Simulation summary

HSE06 ΔSCF on r²SCAN+rVV10 geometries predicts that a Nb atom (bonded to H and 5 Cl) of intact adsorbed NbCl5 on (2×1)-reconstructed Si(100) surface with each dimer atom capped by one H (θ = 0.85 nm⁻²) (remark: not checked against measurements; less sure, as electrons probably drifted into a level that the hole pulls down; less sure for a transition metal in a compound) has a Nb 3d5/2 binding energy shift relative to Nb bonded to 5 Cl in gas-phase NbCl5 of -2.41 eV.

r²SCAN ΔSCF on r²SCAN+rVV10 geometries gives a Nb atom (bonded to 4 N) of gaseous (tert-butylimido)tris(diethylamido)niobium (Nb(NtBu)(NEt2)3) (molecule in vacuo) (remark: its lab check passed, but lacked some of these elements; less sure for a transition metal in a compound) a Nb 3d5/2 binding energy shift relative to Nb bonded to 5 Cl in gas-phase NbCl5 of -5.00 eV, an initial-state contribution to the Nb 3d5/2 core-level shift relative to Nb bonded to 5 Cl in gas-phase NbCl5 of -4.73 eV and a final-state contribution to the Nb 3d5/2 core-level shift relative to Nb bonded to 5 Cl in gas-phase NbCl5 of -0.27 eV.